Computed values

When SrZnPt2Sn (I-4m2) is calculated with PBEsol, the formation energy is -0.69 eV per atom.
We ran RPA@r²SCAN on half-Heusler TiIrSb and found that its formation energy is -0.85 eV per atom.